First-principles data

Crystal; Space group; Case; Method; Al-Mn distance (in the most stable configuration found) [Å]
cubic Cu; Fm-3m, #225; pair of substitutional Al and Mn atoms on the Cu sublattice, 108 atoms in the defect-free supercell; r²SCAN; 3.56